Simulation summary

With r2SCAN, we obtain for Nb on the Si site in Zn<sub>2</sub>SiO<sub>4</sub>-II (1 of 4 replaced) (remark: doubtful: a missing or small moment may come from starting with too little spin, or none) an average nearest-neighbor distance at the 4-coordinate dopant site of 1.871 angstrom. With r2SCAN, we obtain for Mo on the Ag site in chalcopyrite AgInTe<sub>2</sub> (25% Mo doping) (remark: doubtful: the run may have ended in a false, metastable or unconverged electronic or spin state) an average nearest-neighbor distance at the 4-coordinate dopant site of 2.615 angstrom and a ΔV/V (per-atom volumes) of 0.988 %. With r2SCAN, we obtain for Bi on the Mg site in Mg<sub>2</sub>CdZn<sub>2</sub>Te<sub>5</sub> [I-4m2, #119] (1 of 6 replaced) (remark: doubtful: the cells may differ in a second way, such as a distortion that only some of them made, so their differences needn't come from the stated change) an average nearest-neighbor distance at the 4-coordinate dopant site of 3.127 angstrom. With r2SCAN, we obtain for Sb on the Te site in chalcopyrite CuInTe<sub>2</sub> (1 of 16 replaced) an average nearest-neighbor distance at the 4-coordinate dopant site of 2.651 angstrom and a ΔV/V (per-atom volumes) of -0.298 %. Calculations on Sn on the Si site (site 1 of 2) in SiO<sub>2</sub> [P2<sub>1</sub>2<sub>1</sub>2<sub>1</sub>, #19] (6.25% Sn doping) with r2SCAN yield an average nearest-neighbor distance at the 4-coordinate dopant site of 1.935 angstrom and a ΔV/V (per-atom volumes) of 3.228 %. Calculations on Ga substituting for Sb in SrRu4Sb12 [Im-3] (1 in 24) with r2SCAN (remark: doubtful: a label or description may not fit the structure that was computed) yield an average nearest-neighbor distance at the 4-coordinate dopant site of 2.746 angstrom. With r2SCAN, we obtain for Sb substituting for B in AgBC4N4 [P-43m] (1 in 4) an average nearest-neighbor distance at the 4-coordinate dopant site of 2.222 angstrom and a ΔV/V (per-atom volumes) of 0.784 %. With r2SCAN, we obtain for Hf on the W site in scheelite SrWO<sub>4</sub> [I4<sub>1</sub>/a, #88] (25% Hf doping) (remark: doubtful: the cells may differ in a second way, such as a distortion that only some of them made, so their differences needn't come from the stated change) an average nearest-neighbor distance at the 4-coordinate dopant site of 2.007 angstrom. With r2SCAN, we obtain for Te on the S site (4-fold site) in Zr<sub>5</sub>S<sub>8</sub> [R-3m, #166] (1 of 32 replaced) an average nearest-neighbor distance at the 4-coordinate dopant site of 2.872 angstrom. Calculations on Si substituting for Cu in infinite-layer SrCuO2 [P4/mmm] (12.5% Si) with r2SCAN yield an average nearest-neighbor distance at the 4-coordinate dopant site of 1.617 angstrom and a ΔV/V (per-atom volumes) of 4.293 %. Calculations on a tellurium-on-copper substitution (site 2 of 2) in kesterite-type Cu2ZnGeS4 (substituted fraction x = 1/8) with r2SCAN (remark: doubtful: a label or description may not fit the structure that was computed) yield an average nearest-neighbor distance at the 4-coordinate dopant site of 2.709 angstrom. With r2SCAN, we obtain for Te on the B site in chalcopyrite CuBS<sub>2</sub> (1 of 8 replaced) an average nearest-neighbor distance at the 4-coordinate dopant site of 2.556 angstrom and a ΔV/V (per-atom volumes) of 6.667 %. Calculations on N on the O site in cubic CuRh<sub>2</sub>O<sub>4</sub> (1 of 16 replaced) with r2SCAN yield an average nearest-neighbor distance at the 4-coordinate dopant site of 1.939 angstrom. With r2SCAN, we obtain for Pd on the Cd site in Cu<sub>2</sub>CdGeTe<sub>4</sub> [I-42m, #121] (1 of 4 replaced) an average nearest-neighbor distance at the 4-coordinate dopant site of 2.647 angstrom and a ΔV/V (per-atom volumes) of -1.940 %. Calculations on Al on the Zn site (site 5 of 8) in Zn<sub>8</sub>SeTe<sub>7</sub> [P3m1, #156] (1 of 24 replaced) with r2SCAN (remark: doubtful: the k-mesh, or the interpolation on it, may be too coarse) yield an average nearest-neighbor distance at the 4-coordinate dopant site of 2.673 angstrom. With r2SCAN+D3(BJ), we obtain for Ge substituting for Ga (site 1 of 4) in Ga4TeSe3 [P63mc] (12.5% Ge) an average nearest-neighbor distance at the 4-coordinate dopant site of 2.666 angstrom and a ΔV/V (per-atom volumes) of -1.482 %. Calculations on B on the Al site (site 2 of 3) in InAlN<sub>2</sub> [Cm, #8] (1 of 8 replaced) with r2SCAN (remark: doubtful: a label or description may not fit the structure that was computed) yield an average nearest-neighbor distance at the 4-coordinate dopant site of 1.815 angstrom. Calculations on Sb substituting for Zn in BaSrZnAs2 [Cmc21] (1 in 6) with r2SCAN (remark: doubtful: the result may have an error that comes from the set-up or the analysis) yield an average nearest-neighbor distance at the 4-coordinate dopant site of 2.942 angstrom. Calculations on Bi on the Sb site in chalcopyrite ZnSnSb<sub>2</sub> (1 of 16 replaced) with r2SCAN yield an average nearest-neighbor distance at the 4-coordinate dopant site of 2.817 angstrom and a ΔV/V (per-atom volumes) of 0.724 %. With r2SCAN, we obtain for Br on the S site in Be<sub>3</sub>ZnS<sub>2</sub>Se<sub>2</sub> [Cmm2, #35] (1 of 8 replaced) (remark: doubtful: the k-mesh, or the interpolation on it, may be too coarse) an average nearest-neighbor distance at the 4-coordinate dopant site of 2.534 angstrom. With r2SCAN, we obtain for Cd on the Au site (4-fold site) in Ca<sub>2</sub>PdAu<sub>3</sub>Ga<sub>4</sub> [C222, #21] (1 of 9 replaced) (remark: doubtful: two programs disagree under PBEsol) an average nearest-neighbor distance at the 4-coordinate dopant site of 2.643 angstrom. Calculations on Pd on the Nb site in monoclinic YNbO<sub>4</sub> (1 of 8 replaced) with HSE06 (remark: doubtful: the cells may differ in a second way, such as a distortion that only some of them made, so their differences needn't come from the stated change) yield an average nearest-neighbor distance at the 4-coordinate dopant site of 1.915 angstrom. With r2SCAN, we obtain for Se on the Ag site in chalcopyrite AgGaTe<sub>2</sub> (1 of 8 replaced) (remark: doubtful: a label or description may not fit the structure that was computed) an average nearest-neighbor distance at the 4-coordinate dopant site of 2.970 angstrom. With r2SCAN, we obtain for O on the N site (site 2 of 3) in Ga<sub>6</sub>Al<sub>2</sub>N<sub>3</sub>As<sub>5</sub> [P1, #1] (1 of 6 replaced) (remark: doubtful: a label or description may not fit the structure that was computed) an average nearest-neighbor distance at the 4-coordinate dopant site of 2.255 angstrom. Calculations on Al on the B site in beta-CaB<sub>2</sub>H<sub>8</sub> [P4<sub>2</sub>/m, #84] (1 of 8 replaced) with HSE06 yield an average nearest-neighbor distance at the 4-coordinate dopant site of 1.604 angstrom and a ΔV/V (per-atom volumes) of 7.153 %. Calculations on Cr on the Zn site in ZnGa<sub>2</sub>O<sub>4</sub> [I4<sub>1</sub>/amd, #141] (1 of 4 replaced) with r2SCAN yield an average nearest-neighbor distance at the 4-coordinate dopant site of 2.018 angstrom and a ΔV/V (per-atom volumes) of 1.050 %. Calculations on O on the S site in Cu<sub>2</sub>CdGeS<sub>2</sub>Te<sub>2</sub> [Fmm2, #42] (1 of 8 replaced) with r2SCAN (remark: doubtful: the result may have an error that comes from the set-up or the analysis) yield an average nearest-neighbor distance at the 4-coordinate dopant site of 2.369 angstrom.